Calculated properties

We ran DFT-PBE on InN8Sc6Y (Cmmm) ((001) biaxial strain, ε∥ = +4.5%, ε⊥ = 0) and found that its mean distance to the nearest neighbour is 2.330 Å, its shortest distance from Sc to its first shell of neighbours is 2.281 Å and its longest distance from Sc to its first shell of neighbours is 2.409 Å.

When CrN3Ti2 (P-3m1) (+6.75% [1-100]/[0001] shear strain) is calculated with DFT-r2SCAN, the mean distance to the nearest neighbour is 2.068 Å, the shortest distance from Ti to its first shell of neighbours is 2.083 Å and the longest distance from Ti to its first shell of neighbours is 2.231 Å.